Mg4ZnCdO6 (space group C2/m) by DFT (PBE) (remark: doubtful: it includes the strain energy of another functional's geometry) → formation energy referenced to the Immm phases of Mg2ZnO3 and Mg2CdO3 6.276 meV atom⁻¹